First-principles data

When a recoil event initiated on the antimony sublattice of Sb2Te3 (tetradymite-type (R-3m), 6-fold Te coordination of the PKA, 140 atoms, 0 K, r2SCAN+rVV10 lattice constants, PKA direction [-0.38 -0.62 1 0.15] in four-index hexagonal notation, 31° from the nearest PKA→neighbour bond vector, passing 1.5 Å from the Te atom 2.6 Å along its path, one run with E_PKA = 7.57 eV) is calculated with r2SCAN molecular dynamics, the displacement of the primary knock-on atom from its lattice site at 80.4 fs is 1.70 Å, the displacement of the primary knock-on atom from its lattice site at 116.24 fs is 2.01 Å, the displacement of the primary knock-on atom from its lattice site at 176.24 fs is 2.41 Å, the displacement of the primary knock-on atom from its lattice site at 258.74 fs is 2.70 Å, the displacement of the primary knock-on atom from its lattice site at 386.24 fs is 2.79 Å and the displacement of the primary knock-on atom from its lattice site at 573.74 fs is 2.82 Å. When a recoiling S atom in MoS2 (2H polytype, bonded to 3 Mo, 150-atom cell at 0 K, at r2SCAN+rVV10's lattice, kicked along [-1 0.24 0.76 0.03], 38° from pointing at a bonded neighbour, on a line that passes 0.9 Å from the S atom 3.0 Å ahead, one trajectory after a recoil of 18.8 eV) is calculated with r2SCAN molecular dynamics, the displacement of the primary knock-on atom from its lattice site at 442.89 fs is 5.55 Å.